First-principles data

Calculations on a freestanding 0.63-nm-thick (100)-oriented thin film of Mo (Im-3m) (slab of 4 atomic layers, ordered Cl adlayer (10.1 atoms/nm²) on the top surface, 300 K, transport along [001], projected onto atomic spheres) with r2SCAN (remark: the adsorbed atoms are so close that they probably repel and overlap) yield a relative contribution of adsorbed chlorine to the ballistic conductance of 1.8 %, a ballistic conductance projected onto layer 1 from the top, normalized to the total of 19.5 %, a ballistic conductance projected onto layer 2 from the top, normalized to the total of 17.8 %, a ballistic conductance projected onto layer 3 from the top, normalized to the total of 14.9 % and a ballistic conductance projected onto layer 4 from the top, normalized to the total of 45.9 %.
Calculations on an O atom (bonded to 3 Ga; 3.30 Å from the defect) at an O vacancy (charge 0; the missing O was bonded to 1 In and 2 Ga; nearest metals Ga at 1.3 Å, Ga at 1.7 Å, In at 2.5 Å, Ga at 3.1 Å and Ga at 3.4 Å) in amorphous In-Ga-Zn oxide (In:Ga:Zn = 1:4:1) with HSE06 on r²SCAN geometries (remark: such values missed their lab check; a learned potential made the glass) yield a C_Q(¹⁷O) of 4.35 MHz.
Calculations on Mo(NH3)Cl3* → MoCl3* + NH3* on the Mo/N-terminated β-Mo2N(001) surface with harmonic transition-state theory on r²SCAN+rVV10//rev-vdW-DF2 (remark: the same calculation in rev-vdW-DF2 missed its lab check on barriers; the program warned about an electronic state; may include the slab's own magnetism; the barrier may be far too high, as the path may not begin at the reactant's lowest pose) yield a log10 of the backward rate constant in site⁻¹ s⁻¹ at 300 °C and unit coverages of 9.5.
With PBE0-D3(BJ)//ωB97X-D3(BJ), we obtain for the gas-phase dissociative ionization e⁻ + MoO(Me-amd) → MoO⁺ + Me-amd + 2 e⁻ (Me-amd: N,N'-dimethylacetamidinato) (remark: not checked against measurements; a ground state's spin is unsure) a thermochemical onset at 0 K of 12.12 eV.
Calculations on LiRuIn2 (Fm-3m) (r2SCAN structure) with PBEsol yield a ρλ at constant λ of 9.94 ×10⁻¹⁶ Ω m².
Calculations on the etch step (*Ge)2(*SiH)GeH + Cl2(g) → (*Ge)2GeHCl + *SiHCl (Cl2 breaking the Ge-Si dimer bond) on Si0.5Ge0.5(100)-(2×1) with one H per dimer atom (1.22 nm² supercell) with transition-state theory on r²SCAN+rVV10 (remark: this method missed its lab check on barriers; a lower path may exist; one random arrangement of the alloy) yield a log10 r (r in s⁻¹ per free site) from the gas phase at 1 Torr, 25 °C of 1.6, a log10 r (r in s⁻¹ per free site) from the gas phase at 1 Torr, 250 °C of 2.2, a log10 r (r in s⁻¹ per free site) from the gas phase at 1 Torr, 600 °C of 2.7, a base-10 logarithm of the forward rate constant in s⁻¹ at 25 °C, with the adsorbed state as the initial state of 7.5, a base-10 logarithm of the forward rate constant in s⁻¹ at 250 °C, with the adsorbed state as the initial state of 9.6 and a base-10 logarithm of the forward rate constant in s⁻¹ at 600 °C, with the adsorbed state as the initial state of 10.8.
With LDA on r²SCAN+rVV10 geometries, we obtain for a free-standing (011) film of 4 cation layers cut from monoclinic (P21/c) ZrO2 (bare) (remark: not checked against measurements) a γ_surf (mean of both faces) of 1.6 J/m^2, a ΔE vs. bulk monoclinic (P21/c) of 960.0 meV per cation and an absolute vacuum-level difference between the two surfaces of 0.00 eV.
Calculations on Sn_Si defect in a free-standing MoSi2N4 monolayer with HSE06 (remark: such values missed their lab check) yield a trap level E_t − E_v (0/-) of 1.24 eV, a trap depth E_c − E_t (0/-) of 1.04 eV and an ε(0/-1) − E_vac of -4.55 eV.
Calculations on the gas-phase dissociation nPrCHO → CH2CHO + C2H5 (parent molecule: butanal) with r²SCAN-D4//ωB97X-D3(BJ) (remark: not checked against measurements) yield a bond dissociation energy (BDE) at 0 K of 3.06 eV.
With PBEsol ΔSCF on r²SCAN geometries, we obtain for substitutional Bi next to interstitial C in diamond cubic Si (Fd-3m) (charge +1, atom: C with 3 Si at 1.74 to 1.81 Å, part of the defect) (remark: such values missed their lab check; one k-point can split like atoms by about 0.3 eV) a C 1s core-level binding energy shift relative to substitutional C on the Si site in charge state 0 of -2.03 eV.
Calculations on interstitial H near the interface of HfO2/SiO2 on Si0.5Ge0.5(001) strained to Si (3.0 Å into the amorphous SiO2 from interface 2, the first interface of SiO2 with HfO2, bonded to 1 O at charge +1, bonded to 1 Si at charge -1, Fermi level at the VBM of Si0.5Ge0.5, against H2 molecules) with HSE06 (remark: one site in one model; not checked against measurements) yield an E_form(q = -1) of 0.76 eV.
Calculations on the dissociation of Ta(NH3)Br3* into Ta(NH2)Br3* and H* on N-terminated ε-TaN(10-11) with harmonic transition-state theory on rev-vdW-DF2 (remark: this method missed its lab check on barriers) yield a log10(k_f/s⁻¹) at 200 °C of 3.5, a log10(k_f/s⁻¹) at 300 °C of 5.1, a log10(k_f/s⁻¹) at 400 °C of 6.2 and a log10 of the backward rate constant in site⁻¹ s⁻¹ at 300 °C and unit coverages of -5.1.
With r²SCAN-D4/SMD//B3LYP-D4, we obtain for the aqueous cleavage of the Si-Cl bond of SiH2(SiH3)-Cl (a cluster model of silicon after a halogen's etch) by water (3 further explicit waters, in pure water, associative path) (remark: this method missed its lab check) a free energy of the pre-reaction complex with respect to the isolated reactants at 25 °C of 19.8 kJ/mol, a ΔG of the adduct intermediate with respect to the separate reactants at 25 °C of 15.4 kJ/mol, a Gibbs free energy ΔG at 25 °C of the second transition state, involving cleavage of the Si–Cl bond and 2 hydrogen transfers, referenced to infinitely separated reactants of 14.5 kJ/mol and a ΔG(separated reactants → product complex) at 25 °C of -7.1 kJ/mol.
Calculations on a C atom (bonded to 2 H, C and Ga; one of 3 alike) of intact adsorbed GaEt3 on amorphous Al2O3 with 7.2 OH groups/nm² (adsorbed at an areal density of 0.90/nm²) with PBEsol ΔSCF on r²SCAN+rVV10 geometries (remark: not checked against measurements; one small patch, and a learned potential made the glass; the surface is metastable, as it has a lower form) yield a core-level C 1s binding-energy shift (relative to C bonded to 2 H, C and Ga in gaseous GaEt3) of -1.19 eV.
Calculations on the gas-phase reaction Bi(OtBu)3 + HF → BiF(OtBu)2 + tBuOH with transition-state theory on r²SCAN-D4//PBE0-D3(BJ) (remark: not checked against measurements; the saddle lies below the separated products; the reactants first form a complex; the barrier from the reactants' complex may be much higher) yield a log10(k′/s⁻¹), with k′ the pseudo-first-order rate constant at 100 Pa co-reactant and 300 °C of 6.7 and a log10(k′/s⁻¹), with k′ the pseudo-first-order rate constant at 100 Pa co-reactant and 400 °C of 6.0.
Calculations on the reaction CH3* → CH2* + H* on Si-terminated TaSi2(10-12) with r²SCAN+rVV10//rev-vdW-DF2 (remark: the same calculation in rev-vdW-DF2 missed its lab check) yield an E_a from the adsorbed reactant of 0.86 eV.
Calculations on an unsupported (101) slab of rutile GeO2 (space group P42/mnm) containing 6 cation layers (2×1 in-plane cell, uptake of 2 H2O per face per 46 Å²) with r²SCAN+rVV10 (remark: not checked against measurements) yield an interlayer spacing between cation layers 1 and 2 (numbered from the surface, averaged over both faces) of 2.392 Å, an interlayer spacing between cation layers 2 and 3 (numbered from the surface, averaged over both faces) of 2.415 Å and an interlayer spacing between cation layers 3 and 4 (numbered from the surface, averaged over both faces) of 2.404 Å.
With rev-vdW-DF2, we obtain for WCl4* on Si-terminated tetragonal WSi2(112) precovered with 14.5 Si*/nm² (supercell area of 1.24 nm²) (remark: the surface itself rearranges; an adsorbed state may be short-lived; the search may have missed a lower arrangement of the layer) a net QTAIM charge on the adsorbate of -1.14 e, a ΔΦ_ads of 0.28 eV and a highest harmonic vibrational frequency of the adsorbate of 337 cm⁻¹.
With r²SCAN+rVV10//rev-vdW-DF2, we obtain for B6P (R-3m) (remark: not checked against measurements) a harmonic formation enthalpy at 298 K relative to α-B and black P of -0.322 eV/atom.
Calculations on an O atom (neighbours Zn at 1.87 Å (which has 4 O), Zn at 1.87 Å (4 O), Zn at 1.93 Å (4 O)) in amorphous In-Ga-Zn oxide (In:Ga:Zn = 5:1:6) (defect-free, quenched sample 3, 1 eV broadening, energy scale calibrated to ZnO's measured peak) with r²SCAN with half a core hole (remark: not checked against measurements; a learned potential made the glass) yield a cross section at the 1st of 3 maxima in the O K-edge NEXAFS spectrum of 1.03 Mb, a σ_peak (O K-edge, 2nd of 3 peaks) of 0.61 Mb and an O K-edge absorption cross section at the 3rd of 3 peaks of 0.53 Mb.
Calculations on an F atom (bonded to Mo) of intact adsorbed MoF6 on clean C54-TiSi2(001) slab (adsorbed at an areal density of 0.64/nm²) with r²SCAN on r²SCAN+rVV10 geometries (remark: the thin slab distorts; the surface is metastable, as it has a lower form; partly dissociated, with a bond stretched by over 18%; at best metastable, as a reacted form is lower; a bond of the surface opens) yield a net Bader charge of the fluorine atom in the ground state of -0.59 e, a Bader charge of F with the core hole (hole charge included) of 0.03 e and a Bader electrons gained by the adsorbate upon core-hole creation (overestimates the charge transfer) of 0.78.
Calculations on an O atom (bonded to 3 In and 1 Zn; 3.87 Å from the defect) at an O vacancy (charge 0; the missing O was bonded to 2 In and 1 Ga; nearest metals Ga at 1.4 Å, In at 1.7 Å, In at 2.3 Å, Ga at 3.3 Å and Zn at 3.8 Å) in amorphous InGaZnO4 with a low mass density of 4.75 g cm⁻³ with r2SCAN (remark: such values missed their lab check; a learned potential made the glass) yield a C_Q(¹⁷O) of -0.87 MHz and a quadrupole asymmetry parameter η of 0.61.
Calculations on SiH3 on MnP-type RhSi(011), Si-terminated, in the b < a < c axis setting with RPBE//rev-vdW-DF2 (remark: the same calculation in rev-vdW-DF2 missed its lab check; some starts fell apart, so it may be short-lived) yield a formation energy relative to SiH4(g) and H2(g) of -0.59 eV.
Calculations on the reaction O-H* + Hf(MeCp)2Me(OMe) → O-Hf(MeCp)2Me* + MeOH (Hf(MeCp)2Me(OMe) = methoxo(methyl)bis(methylcyclopentadienyl)hafnium) at a full inhibitor layer of acetic acid (bound by AcOH + OH* → C2H3O2* + H2O; 3.4 per nm²) on amorphous SiO2 with 4.1 OH/nm² (surface cell area 1.45 nm²) with r²SCAN+rVV10 (remark: not checked against measurements; a spectator ligand has slipped on or left its metal; one patch of a glass that a learned potential made; the slab has a lower form) yield a reaction energy to the adsorbed products, relative to the separated reactants of 1.15 eV and a reaction energy between isolated reactants and isolated products of 1.37 eV.